Q: What does HSE06 hybrid DFT give for Bi₂Ba₂O₂Te₃ (C2/m, No. 12)?
A: The crystal density is 6.665 g/cc, the mean nearest-neighbor separation is 2.556 Å, the lattice constant a is 14.73 Å, the b-axis lattice constant is 4.388 Å, the c-axis lattice parameter is 10.09 Å and the conventional unit cell angle β is 122.2 °.

Task: estimate the r2SCAN meta-GGA result for In₅Mg₃Pd₄ (P4̄3m, No. 215).
Answer: crystal density 6.982 g/cc, mean nearest-neighbor separation 2.746 Å, lattice constant a 6.342 Å and ⟨dNN⟩ (Pd site, 8-fold coordination) 2.746 Å

Task: estimate the r2SCAN meta-GGA result for GaAuCuBO₄ (I4̄, No. 82).
Answer: crystal density 7.942 g/cc, mean nearest-neighbor separation 1.725 Å, lattice constant a 4.743 Å, c-axis lattice parameter 7.528 Å and ⟨dNN⟩ (Au site, 4-fold coordination) 2.364 Å

Task: estimate the r2SCAN meta-GGA result for SnCd₃Te₄ (R3̄m, No. 166).
Answer: crystal density 6.923 g/cc, mean nearest-neighbor separation 3.052 Å, lattice constant a 4.345 Å, c-axis lattice parameter 42.52 Å and ⟨dNN⟩ (Cd site, 6-fold coordination) 3.052 Å

Task: estimate the r2SCAN+D3(BJ) result for TaSe₂H (R3m, No. 160).
Answer: crystal density 8.367 g/cc, mean nearest-neighbor separation 2.304 Å, lattice constant a 3.420 Å, c-axis lattice parameter 19.98 Å and ⟨dNN⟩ (Se site, 6-fold coordination) 2.635 Å

Task: estimate the r2SCAN meta-GGA result for CsC₂ (I4/mmm, No. 139).
Answer: crystal density 2.920 g/cc, mean nearest-neighbor separation 1.872 Å, lattice constant a 4.888 Å, c-axis lattice parameter 7.470 Å and d_avg (C site to first-shell neighbours) 1.254 Å

Q: What does r2SCAN meta-GGA give for SnAlBaH (P3m1, No. 156)?
A: The crystal density is 4.814 g/cc, the mean nearest-neighbor separation is 2.218 Å, the lattice constant a is 4.594 Å, the c-axis lattice parameter is 5.361 Å and the ⟨dNN⟩ (Ba site, 3-fold coordination) is 2.722 Å.

Q: What does GGA-PBEsol give for ZnPb₃SeTe₃ (Cm, No. 8)?
A: The crystal density is 7.621 g/cc, the mean nearest-neighbor separation is 2.763 Å, the lattice constant a is 16.36 Å, the b-axis lattice constant is 4.422 Å, the c-axis lattice parameter is 7.072 Å and the conventional unit cell angle β is 101.8 °.